{"formula": "As3Li2Ni4P", "sg": "Amm2", "xc": "r²SCAN", "formation energy from the elements [eV per atom]": -0.46}
{"formula": "Mg2O4Pt", "sg": "Cmmm", "xc": "SevenNet-l3i5 (machine-learned potential)", "bulk modulus K [GPa]": 109}
{"formula": "BaBiCaSn", "sg": "Pmmm", "xc": "PET-OMAD-S (machine-learned potential)", "formation energy from the elements [eV per atom]": -0.68}
{"formula": "H2Rb2Te", "sg": "C2/c", "case": "(100) biaxial strain, ε_∥ = +1.6%, ε_⊥ = 0", "xc": "GGA-PBEsol", "remark": "without LO-TO splitting", "highest phonon wavenumber at q = 0 (without LO–TO splitting) [cm-1]": 4059}
{"formula": "CaHOI", "sg": "P63mc", "case": "at 1.5 GPa", "xc": "GGA-PBEsol", "average volume per atom [Å3/atom]": 18.4}
{"formula": "GaAl2P3", "sg": "C222", "xc": "LDA", "formation energy from the elements [eV per atom]": -0.53}
{"formula": "Hg4Se2Te3Zn", "sg": "R3m", "xc": "PET-OMat-S (machine-learned potential)", "remark": "without LO-TO splitting", "highest phonon wavenumber at q = 0 (without LO–TO splitting) [cm-1]": 168}
{"formula": "Li4Se3S", "sg": "P3m1", "case": "+3.6% shear strain between [0001] and [11-20]", "xc": "r²SCAN", "remark": "without LO-TO splitting", "highest phonon wavenumber at q = 0 (without LO–TO splitting) [cm-1]": 357}